DFT results

Ti2BiAlO6 [R3] / DFT (PBE) (remark: doubtful: it includes the strain energy of another functional's geometry) / E_form: -2.47 eV per atom